DFT results

As measured, unstrained KBH4 (cubic, F-43m) has a refractive index of 1.494 (at 589 nm). DFT-PBE gives cubic potassium borohydride [F-43m, No. 216] (-1% axial strain in the [110] direction) a lowest q = 0 optical phonon frequency ν_opt (minus sign if imaginary) of 161.0 cm^-1, an ε∞ (isotropic average) of 2.302 and a mean long-wavelength refractive index of 1.517.